compound  space group  case  method  result
monoclinic AlGaIn4Sb6  Cm  under uniaxial strain of +1% in the [100] direction  DFT-PBEsol  unit-cell parameter a 19.86 Å; b 4.509 Å; cell length c 9.036 Å; crystal density 5.428 g/cc; average nearest-neighbor distance ⟨dNN⟩ 2.730 Å; min. Al–1NN distance 2.681 Å
trigonal ordered Sc0.5Al0.5N  P3m1  (0001) in-plane biaxial strain of -1.5%  DFT-PBE  lowest ω_opt(Γ) (< 0 if imaginary) 191.0 cm⁻¹; ⟨ε∞⟩ 5.839